First-principles data

* α-cristobalite SiO2(101) with 4.9 NH2 per nm², band of the antisymmetric N-H stretch of NH2 bonded to Si (2 modes per cell) at the reacting site after the step N-H* + HfCl4 → N-HfCl3* + HCl, 1.6 nm² cell: HSE06-D3(BJ) (remark: such values missed their lab check in r2SCAN+rVV10; one of several forms of this termination; the product may have lower forms) harmonic wavenumber (intensity-weighted mean) 3609 cm-1
* amorphous InGaZnO4 surface model (OH coverage = 6.9 nm⁻²), band of the antisymmetric W-F stretch of F bonded to W (mixed with the Ga-O stretch of OH bonded to Ga and In; 2 modes per cell) at the reacting site after the step O-H* + O-WF5* → (O)2WF4* + HF (earlier: WF6 binds at O-H and loses F as HF), supercell cross-section 1.2 nm²: r2SCAN+rVV10 (remark: such values missed their lab check in r2SCAN+rVV10; one small patch, and a learned potential made the glass; the product may have lower forms) harmonic wavenumber (intensity-weighted mean) 554 cm-1, harmonic wavenumber with D in place of H 561 cm-1
* 4H-silicon carbide, vanadium dopant on a Si site neighboring a Mg dopant on a Si site, 4H polytype, charge -2, C1 symmetry, local vibrational mode: the 2nd highest of 4, mostly of atoms other than the defect's Mg, in a phonon gap: RPBE at r2SCAN's lattice (remark: its lab check passed, but had no case like this) harmonic wavenumber 694 cm-1
* hydroxylated alpha-Al2O3 (0001) carrying 15.3 × 10¹⁴ bridging OH/cm², band of the O-H stretch of hydrogen-bonded OH bonded to two Al (the 4th highest in wavenumber of 4 such; one mode per cell) at the reacting site after the step O-H* + (O)2HfCl2* → (O)3HfCl* + HCl (earlier: HfCl4 binds at O-H and loses Cl as HCl, then the grafted group loses Cl as HCl to another O-H), supercell cross-section 1.4 nm²: PBEsol (remark: such values missed their lab check in r2SCAN+rVV10; the product may have lower forms) harmonic wavenumber 3443 cm-1
* otherwise H-saturated Si(110) surface, band of the bend of SiH bonded to three Si (the higher in wavenumber of 2 such; 2 modes per cell) at the reacting site after the step Ge2H6(g) → GeH3* + GeH3* (at two bonded surface atoms (bare Si and bare Ge)), supercell cross-section 1.3 nm²: rev-vdW-DF2 (remark: the product may have lower forms) harmonic wavenumber (intensity-weighted mean) 632 cm-1
* saturated AlN(10-10) with one Al–NH2 bond per topmost Al and one N–H bond per topmost N, gain peak (mostly the symmetric N-H stretch of hydrogen-bonded NH2 bonded to Al) in the infrared difference spectrum (after less before, reacting groups only, field normal to the surface, 20 cm-1 line width) of the step N-H* + N-Hf(NH2)3* → (N)2Hf(NH2)2* + NH3 (earlier: HfCl4 binds at N-H and loses Cl as HCl, then NH3 replaces the grafted group's Cl with NH2, releasing HCl (three times)), supercell cross-section 0.9 nm²: r2SCAN+rVV10 (remark: the product may have lower forms) harmonic wavenumber 3441 cm-1
* clean (10-10) facet of wurtzite ZnO, band of the Hf-Cl stretch of Cl bonded to Hf (mixed with the antisymmetric Zn-O stretch of O bonded to Hf and three Zn; one mode per cell) at the reacting site after the step HfCl4 → HfCl3* + Cl*, supercell cross-section 1.3 nm²: rev-vdW-DF2 (remark: such values missed their lab check in r2SCAN+rVV10; the product may have lower forms; less sure, as it couples to atoms that were held) harmonic wavenumber 373 cm-1
* pristine Ru(0001) slab, band of the skeletal bend at N bonded to two C and two Ru (mixed with the antisymmetric Ru-N stretch of N bonded to two C and two Ru; the 2nd highest in wavenumber of 3 such; one mode per cell) at the reacting site before the step NMe2* → MeN=CH2* + H* (earlier: NMe2 is adsorbed alone), supercell cross-section 1.0 nm²: rev-vdW-DF2 (remark: such values missed their lab check in r2SCAN+rVV10) harmonic wavenumber 402 cm-1
* pristine Al(111) slab, band of the antisymmetric N-C stretch of CH3 bonded to N (one mode per cell) at the reacting site after the step SiMe3(NMe2) → SiMe3* + NMe2*, supercell cross-section 1.1 nm²: r2SCAN+rVV10 (remark: such values missed their lab check in r2SCAN+rVV10; the product may have lower forms) harmonic wavenumber 1162 cm-1, harmonic wavenumber with D in place of H 1157 cm-1
* β-Si3N4(0001) with 6.0 NH2 and 6.0 NH per nm², loss peak (mostly the scissor of NH2 bonded to Hf and Si) in the infrared difference spectrum (after less before, reacting groups only, field normal to the surface, 20 cm-1 line width) of the step N-H* + N-HfCl3* → (N)2HfCl2* + HCl (earlier: HfCl4 binds at N-H and loses Cl as HCl), 1.5 nm² cell: r2SCAN+rVV10 (remark: such values missed their lab check in r2SCAN+rVV10; the product may have lower forms) harmonic wavenumber 1566 cm-1
* HfO2 in Pca21, N on O's site next to interstitial H, charge +2, at a 3-fold site of O, C1 symmetry, local vibrational mode: the 2nd highest of 4, a bend or wag of H across its bond to N: RPBE at r2SCAN's lattice harmonic wavenumber 1334 cm-1
* Ge(001)-(2×1):Cl surface (termination intact outside the sites involved), band of the rock of SiH3 bonded to Ge (2 modes per cell) at the reacting site after the step SiH4(g) → SiH3* + H* (at the two atoms of one dimer (bare Ge and bare Ge)), supercell cross-section 2.6 nm²: r2SCAN+rVV10 (remark: the product may have lower forms) harmonic wavenumber (intensity-weighted mean) 515 cm-1, harmonic wavenumber with D in place of H 380 cm-1